DFT results

Q: What does r2SCAN meta-GGA give for substitutional Zr on the Si sublattice paired with a single Si vacancy in ZrSi (space group Cmcm) (remark: not checked against measurements)?
A: The binding energy (positive if they attract) (Si vacancy and Zr on Si's site) is 1.71 eV.

Task: estimate the RPBE result for GaN (space group P6₃mc) (wurtzite phase, under negative hydrostatic pressure) (remark: not checked against measurements; the crystal gives way abruptly).
Answer: ideal hydrostatic tensile strength (first peak of the true stress) 24.3 GPa and engineering mean linear strain at the peak stress 11.5 %

Task: estimate the DD-r2SCAN result for B in an interstitial position (Bᵢ) in baddeleyite-type HfO₂ (N↑ − N↓ equivalent to 0 μB at q = +3 and 1 μB at q = +2, higher-lying local minimum at q = +2) (remark: one charge is never the lowest (negative U)).
Answer: mass-weighted displacement ΔQ between the charge states (+3/+2) 3.05 amu^½ Å and largest displacement of an atom between the charge states (+3/+2) 0.16 Å

Task: estimate the r2SCAN+rVV10 result for polar orthorhombic ZrO₂ with Te substituting for 12.5% of the cations (zero stress, single Zr₂₈Te₄O₆₄ SQS, lowest-energy unconstrained switching path found, 32 f.u. reversed).
Answer: volume per cation site (at the transition state) 34.64 Å³ and calculated band gap (at the transition state) 3.14 eV